* Ho2ScRu2Si3 (Cmcm): DFT-PBEsol bulk modulus K 125 GPa
* PdIn2O4 (Immm, #71): r²SCAN+rVV10 atomic volume 13.2 A^3/atom
* lithium tellurate (P21/c, #14): r²SCAN+rVV10 calculated minimum vertical gap between the valence and conduction bands 2.78 eV
* AgAl3AsPS2 (Pmc21, #26), carriers: holes: HSE06 with spin-orbit coupling where it matters, at 300 K HSE06 hole DOS mass 1.08 m₀